{"compound": "elementary step N2H4* → NH2NH* + H* on the Ru(0001) surface precovered by 1.9 chd nm⁻²", "system": "1.59 nm² cell, chd: 1,3-cyclohexadiene", "method": "harmonic transition-state theory on optB88-vdW//rev-vdW-DF2", "remark": "the same calculation in rev-vdW-DF2 missed its lab check on clean surfaces' barriers", "log10 of the forward rate constant in s⁻¹ (200 °C)": 7.4, "log10 of the forward rate constant in s⁻¹ (300 °C)": 8.5, "log10 of the forward rate constant in s⁻¹ (400 °C)": 9.3, "log10 of the backward rate constant in s⁻¹ (300 °C, per site at unit coverages)": 1.7}
{"compound": "reaction Si2H6* → 2 SiH3* on Ni/Si-terminated NiSi(111) precovered with 1.9 (Cp) per nm²", "system": "simulation cell of 1.54 nm² in the surface plane", "method": "harmonic transition-state theory on RPBE//rev-vdW-DF2", "remark": "only an estimate, as no saddle converged; the reactant is unbound in this method, so this means little", "log10 of the forward rate constant in s⁻¹ (200 °C)": 3.8, "log10 of the forward rate constant in s⁻¹ (300 °C)": 4.9, "log10 of the forward rate constant in s⁻¹ (400 °C)": 5.7}
{"compound": "reaction Al(N(CH3)2)(acac)* → Al(acac)* + N(CH3)2* on Al/Cu-terminated θ-CuAl2(101)", "system": "acac: acetylacetonate", "method": "harmonic transition-state theory on r2SCAN+rVV10//rev-vdW-DF2", "remark": "the same calculation in rev-vdW-DF2 missed its lab check on barriers", "log10 of the forward rate constant in s⁻¹ (200 °C)": 5.5, "log10 of the forward rate constant in s⁻¹ (300 °C)": 7.2, "log10 of the forward rate constant in s⁻¹ (400 °C)": 8.4, "log10 of the backward rate constant in s⁻¹ (300 °C, per site at unit coverages)": 10.6}
{"compound": "Si2Cl6* → SiCl2SiCl3* + Cl* step on Si-terminated CoSi2(111) at a CH2CHCH2 precoverage of 5.4 nm⁻²", "system": "simulation cell of 1.12 nm² in the surface plane", "method": "harmonic transition-state theory on r2SCAN+rVV10//rev-vdW-DF2", "remark": "the same calculation in rev-vdW-DF2 missed its lab check on clean surfaces' barriers; the surface itself rearranges; the barrier may be too high, as the path starts above the reactants' lowest state; the layer rearranges into a higher form than its reference, and a lower one may exist; the barrier may be too low, as DFT didn't follow the whole path; may be too fast, as any rise to the separated fragments isn't counted", "log10 of the forward rate constant in s⁻¹ (200 °C)": -4.1, "log10 of the forward rate constant in s⁻¹ (300 °C)": -1.1, "log10 of the forward rate constant in s⁻¹ (400 °C)": 1.0}
{"compound": "elementary step *MoO2Br2 → *MoO2Br + *Br on tetragonal-phase MoSi2(110) with mixed Mo/Si termination", "method": "harmonic transition-state theory on r2SCAN+rVV10//rev-vdW-DF2", "remark": "the same calculation in rev-vdW-DF2 missed its lab check on barriers; it probably has a faster way to split", "log10 of the forward rate constant in s⁻¹ (200 °C)": 10.0, "log10 of the forward rate constant in s⁻¹ (300 °C)": 10.5, "log10 of the forward rate constant in s⁻¹ (400 °C)": 10.9, "log10 of the backward rate constant in s⁻¹ (300 °C, per site at unit coverages)": 10.8, "log10 of the reaction probability per collision from the gas (300 °C)": 0.0}
{"compound": "reaction Ir(cod)(Cp)* → Ir(cyclo[CCHCHCHCH])(cod)* + H* on Ir(211) precovered with 5.5 H per nm²", "system": "1.82 nm² cell, cod: 1,5-cyclooctadiene", "method": "harmonic transition-state theory on RPBE//rev-vdW-DF2", "remark": "an adsorbate's ring lies on the surface, and has nearly left its metal; the barrier may be far too high, as the path may not begin at the reactant's lowest pose; may be too fast, as any rise to the separated fragments isn't counted; the reactant is unbound in this method, so this means little", "log10 of the forward rate constant in s⁻¹ (200 °C)": 8.8, "log10 of the forward rate constant in s⁻¹ (300 °C)": 9.5, "log10 of the forward rate constant in s⁻¹ (400 °C)": 10.0}
{"compound": "conversion of adsorbed AlI3 and adsorbed NiCl2 into adsorbed AlClI3 and adsorbed NiCl on Al-terminated Ni2Al3(10-11)", "method": "harmonic transition-state theory on optB88-vdW//rev-vdW-DF2", "remark": "the same calculation in rev-vdW-DF2 missed its lab check on barriers; further bonds break past the saddle", "log10 of the forward rate constant in s⁻¹ (200 °C, per site at unit coverages)": 1.2, "log10 of the forward rate constant in s⁻¹ (300 °C, per site at unit coverages)": 3.2, "log10 of the forward rate constant in s⁻¹ (400 °C, per site at unit coverages)": 4.6}
{"compound": "the reaction Mo(CH2CHCH2)Cp(CO)2* → Mo(CH2CHCH)Cp(CO)2* + H* on Mo(110) precovered with 4.6 NH per nm²", "system": "1.75 nm² cell", "method": "harmonic transition-state theory on RPBE//rev-vdW-DF2", "remark": "the barrier may be too high, as the path starts above the reactants' lowest state; may be too fast, as any rise to the separated fragments isn't counted", "log10 of the forward rate constant in s⁻¹ (200 °C)": 2.5, "log10 of the forward rate constant in s⁻¹ (300 °C)": 4.4, "log10 of the forward rate constant in s⁻¹ (400 °C)": 5.8, "log10 of the reaction probability per collision from the gas (300 °C, if the layer doesn't block it)": -0.2}
{"compound": "the reaction SiClOCH(CH3)2* → CH3CH(CH3)O* + SiCl* on Si/Ti-terminated C54-TiSi2(131) (axes a < b < c)", "method": "harmonic transition-state theory on RPBE//rev-vdW-DF2", "log10 of the forward rate constant in s⁻¹ (200 °C)": 8.9, "log10 of the forward rate constant in s⁻¹ (300 °C)": 9.6, "log10 of the forward rate constant in s⁻¹ (400 °C)": 10.1, "log10 of the backward rate constant in s⁻¹ (300 °C, per site at unit coverages)": 6.7}
{"compound": "surface reaction of hexafluoroacetylacetonate* with O* forming CF3C(O)CC(CF3)O* + OH* on the Rh(100) surface", "system": "hfac: hexafluoroacetylacetonate", "method": "harmonic transition-state theory on rev-vdW-DF2", "remark": "this method missed its lab check on barriers; the barrier may be too low, as DFT didn't follow the whole path", "log10 of the forward rate constant in s⁻¹ (200 °C, per site at unit coverages)": 1.5, "log10 of the forward rate constant in s⁻¹ (300 °C, per site at unit coverages)": 3.4, "log10 of the forward rate constant in s⁻¹ (400 °C, per site at unit coverages)": 4.8, "log10 of the backward rate constant in s⁻¹ (300 °C, per site at unit coverages)": 0.7}
{"compound": "reaction Al(N(CH3)2)2(Me-amd)* → Al(N(CH3)2)(Me-amd)* + N(CH3)2* on Al/Cu-terminated η2-CuAl(001) (axes b < c < a)", "system": "Me-amd: N,N'-dimethylacetamidinate", "method": "harmonic transition-state theory on optB88-vdW//rev-vdW-DF2", "remark": "the same calculation in rev-vdW-DF2 missed its lab check on barriers; the barrier may be too low, as DFT didn't follow the whole path", "log10 of the forward rate constant in s⁻¹ (200 °C)": 4.6, "log10 of the forward rate constant in s⁻¹ (300 °C)": 6.2, "log10 of the forward rate constant in s⁻¹ (400 °C)": 7.4, "log10 of the backward rate constant in s⁻¹ (300 °C, per site at unit coverages)": 4.6, "log10 of the reaction probability per collision from the gas (300 °C)": 0.0}
{"compound": "the reaction Si2Cl6* → SiCl2SiCl3* + Cl* on Si-terminated PtSi(011) (axes b < a < c) precovered with 17.7 Pt per nm²", "system": "1.58 nm² cell", "method": "harmonic transition-state theory on rev-vdW-DF2", "remark": "this method missed its lab check on clean surfaces' barriers; may be too fast, as any rise to the separated fragments isn't counted", "log10 of the forward rate constant in s⁻¹ (200 °C)": 10.5, "log10 of the forward rate constant in s⁻¹ (300 °C)": 10.8, "log10 of the forward rate constant in s⁻¹ (400 °C)": 10.9, "log10 of the reaction probability per collision from the gas (300 °C)": -0.3}
{"compound": "CH2NH2* → CH2* + NH2* on the Sc/Si-terminated ScSi(010) surface (lattice parameters c < a < b)", "method": "harmonic transition-state theory on RPBE//rev-vdW-DF2", "log10 of the forward rate constant in s⁻¹ (200 °C)": 2.2, "log10 of the forward rate constant in s⁻¹ (300 °C)": 4.2, "log10 of the forward rate constant in s⁻¹ (400 °C)": 5.7, "log10 of the backward rate constant in s⁻¹ (300 °C, per site at unit coverages)": -1.0}
{"compound": "the reaction Ta(CH3OH)(CH3O)4(NH2)* → Ta(CH3O)4(NH2)* + CH3OH* on N-terminated ε-TaN(10-11)", "method": "harmonic transition-state theory on RPBE//rev-vdW-DF2", "log10 of the forward rate constant in s⁻¹ (200 °C)": 8.6, "log10 of the forward rate constant in s⁻¹ (300 °C)": 9.2, "log10 of the forward rate constant in s⁻¹ (400 °C)": 9.7}
{"compound": "elementary step CHCHCC* → CHCC* + CH* on Ti5Si3(0001) with mixed Si/Ti termination", "method": "harmonic transition-state theory on RPBE//rev-vdW-DF2", "remark": "the program warned about an electronic state; a much lower path may exist", "log10 of the forward rate constant in s⁻¹ (200 °C)": -5.4, "log10 of the forward rate constant in s⁻¹ (300 °C)": -2.2, "log10 of the forward rate constant in s⁻¹ (400 °C)": 0.1, "log10 of the backward rate constant in s⁻¹ (300 °C, per site at unit coverages)": -8.3}
{"compound": "the reaction HI* → H* + I* on Al-terminated D023-ZrAl3(110)", "method": "harmonic transition-state theory on RPBE//rev-vdW-DF2", "log10 of the forward rate constant in s⁻¹ (200 °C)": 12.2, "log10 of the forward rate constant in s⁻¹ (300 °C)": 12.2, "log10 of the forward rate constant in s⁻¹ (400 °C)": 12.2, "log10 of the backward rate constant in s⁻¹ (300 °C, per site at unit coverages)": -2.8, "log10 of the reaction probability per collision from the gas (300 °C)": -2.3}